Simulation summary

r2SCAN run on As3Ga2In6N5 [P3m1], neutral interstitial O (O_i), 48-atom cell finished: largest shift of a host atom = 2.210 Å